Calculated properties

With vdW-DF-C09, we obtain for the (100) facet of ordered Cs0.5Rb0.5SbS2 (space group C2, #5) (t_film = 7.9 Å) an ionization energy of 3.79 eV.

Calculations on the (11-20) facet of As2 Li4 Sr1 (space group R-3m, #166) (t_film = 6.6 Å) with LDA yield an ionization energy of 4.05 eV.